Computed values

BaS3 in P21212, orthorhombic was studied in r²SCAN, static, by perturbation theory, where its maximum static SHG coefficient for parallel polarizations equals 2.90 pm/V and its powder-averaged static SHG coefficient equals 2.12 pm/V.
Ge2SiH in P1, triclinic was studied in r²SCAN+rVV10, where its conduction-band effective mass equals 0.20 m_0.
MgInCl3 in R-3 was studied in vdW-DF3-opt2, where its magnetic moment equals 0.00 μ_B/atom.
Within PBEsol against the same mixture, Rb5Na7Lu4F24 in P2, monoclinic (compare: mixture) is found to have a PBEsol decomposition energy ΔE_decomp (compound minus competing-phase mixture) of 23 meV atom⁻¹.
Within r²SCAN+rVV10, from the optical spectrum, SrHf2Se4 in P2/m is found to have a free-carrier plasma frequency ω_p of 3.82 eV.
RhTe in Fm-3m, cubic was studied in r²SCAN, for the best-conducting or the mean polarisation, where its first plasmon energy E_p (best-conducting or mean polarisation) equals 7.74 eV.
HfZrO4 in P21/c was studied in G0W0@r²SCAN, where its G0W0-corrected r2SCAN minimum direct band gap equals 6.13 eV and its minimum direct gap minus fundamental gap from G0W0 on top of r2SCAN equals 0.15 eV.
Within r²SCAN+rVV10, Ca2LuBiO6 in R-3, rhombohedral is found to have a total (electronic + ionic) dielectric constant of 19.3.
KCo2Se2Br2 in Immm was studied in r²SCAN+rVV10, where its current spin polarization P (majority minus minority) equals 0.0 %.
Within r2SCAN meta-GGA, KTlSe in Pnma, orthorhombic is found to have a m*_DOS,e of 1.87 m_0, an electron effective mass in the lightest direction of 0.49 m_0, a largest principal value of the conduction-band effective mass tensor of 1.31 m_0, an energy of the next band above the CBM at the same k-point, relative to the CBM of 0.71 eV, a m*_DOS,h of 0.72 m_0 and a hole effective mass in the lightest direction of 0.43 m_0.
HgSn7 in P6/mmm, hexagonal was studied in linear response in PBEsol, where its electron-phonon mass enhancement parameter λ equals 0.87.
Within r²SCAN+rVV10, Ba2ZrTiS6 in I4/m, tetragonal is found to have a D_calc of 4.30 g/cm^3 and a cohesive energy of 5.43 eV/atom.